{"compound": "rhombohedral Ge4SSeTe2", "space_group": "#160", "system": "neutral vacant Se site, 32 atoms per supercell, pure elements as reference", "method": "DFT (r2SCAN)", "defect formation energy [eV]": 1.45}
{"compound": "orthorhombic Al8Cu4La", "space_group": "#71", "system": "neutral antisite La on the Al sublattice (site 2 of 4), 26 atoms per supercell, pure elements as reference", "method": "DFT (r2SCAN)", "defect formation energy [eV]": 2.26}
{"compound": "Ga7AlN5P3", "space_group": "Pm", "system": "neutral N interstitial, 32-atom cell, from the pure elements", "method": "r²SCAN+D3(BJ)", "remark": "doubtful: it includes the strain energy of another functional's geometry", "defect formation energy [eV]": 2.32}
{"compound": "monoclinic Al3La2Zn2", "space_group": "#11", "system": "neutral vacant Al site (9-fold site), 28 atoms per supercell, pure elements as reference", "method": "r²SCAN+SOC", "defect formation energy [eV]": 1.49}
{"compound": "LaAgZn2", "space_group": "Fm-3m", "system": "neutral La vacancy, 32-atom cell, from the pure elements", "method": "vdW-DF3-opt2", "remark": "doubtful: it includes the strain energy of another functional's geometry", "defect formation energy [eV]": 1.19}
{"compound": "InAl4Sb5", "space_group": "I-4m2", "system": "neutral Al-on-Sb antisite (site 3 of 3), 30-atom cell, from the pure elements", "method": "DFT-PBEsol", "remark": "doubtful", "defect formation energy [eV]": 2.58}
{"compound": "rhombohedral MgO7Zn6", "space_group": "#146", "system": "neutral interstitial H, 28 atoms per supercell, pure elements as reference", "method": "DFT (r2SCAN)", "defect formation energy [eV]": 1.62}
{"compound": "trigonal PdTlY", "space_group": "#157", "system": "neutral antisite Pd on the Tl sublattice, 27 atoms per supercell, pure elements as reference", "method": "r²SCAN+SOC", "remark": "doubtful: it includes the strain energy of another functional's geometry", "defect formation energy [eV]": 0.00}
{"compound": "rhombohedral Ga5In2Sb7", "space_group": "#160", "system": "neutral vacant In site (site 2 of 2), 42 atoms per supercell, pure elements as reference", "method": "DFT (r2SCAN)", "defect formation energy [eV]": 1.92}
{"compound": "BeTi", "space_group": "Pm-3m", "system": "neutral Ti-on-Be antisite, 64-atom cell, Be-rich", "method": "PET-OMat-S+D3(BJ) (machine-learned potential)", "defect formation energy [eV]": 1.75}
{"compound": "tetragonal AsSTh", "space_group": "#129", "system": "neutral interstitial C, 24 atoms per supercell, pure elements as reference", "method": "DFT (LDA)", "remark": "doubtful: it includes the strain energy of another functional's geometry", "defect formation energy [eV]": 2.74}
{"compound": "monoclinic AuK2Na3O4", "space_group": "#12", "system": "neutral vacant K site, 30 atoms per supercell, pure elements as reference", "method": "DFT (r2SCAN)", "defect formation energy [eV]": 2.45}